Calculations on the (100) surface plane of BaMn2Bi2 in I4/mmm, #139 (4.5 Å thick film) with GGA-PBEsol (remark: not the ground state) yield a surface energy of 0.65 J m⁻².